1. ordered Hf0.5Zr0.5O2 [P21, #4], Pb substitutional on Hf (Pb_Hf), alloy with an ordered atomic arrangement: r2SCAN shortest Pb–O separation, defect charge 0 2.09 Å, Pb off-site displacement, q = 0 0.05 Å